When MnGaAl3 in Imma, #74 is calculated with DFT-r2SCAN, the shear modulus is 51 GPa and the elastic modulus (E) is 127 GPa.